Computed values

Sr2GdMoO6 (P21/c) by r2SCAN+U => formation energy per atom -3.03 eV per atom